Within HSE, a neutral Sr interstitial in Sr2LuWO6 [C2/m] (30-atom cell, from the pure elements) (remark: doubtful: it includes the strain energy of another functional's geometry) is found to have a formation energy of 5.01 eV.
The neutral Ga$_{\mathrm{Al}}$ defect in Ga$_{2}$AlN$_{3}$ (gallium aluminum nitride) [C222$_{1}$, #20] (48-atom supercell, referenced to the pure elements) was studied in GGA-PBEsol, where its formation energy equals 1.75 eV.